First-principles data

Within PBEsol, halite-structure MgO with 2 Zr plus 4 Li on the Mg sublattice, 16 formula units per cell (lowest-energy configuration in the search, zero-stress geometry, symmetry C2/m) (remark: not checked against measurements) is found to have a lowest zone-center optical phonon frequency of the 32-atom cell without LO-TO splitting of 152 1/cm and an ω<sub>max</sub>(Γ) (optical modes, 32-atom cell, no LO-TO splitting) of 700 1/cm.